Simulation summary

At the OFR2 level, orthorhombic CdZnAu2La (F222, #22) (remark: doubtful: it includes the strain energy of another functional's geometry) shows an energy of mixing from LaAu2Zn2 and LaAu2Cd2 in the I4/mmm structure of 20.28 meV/atom.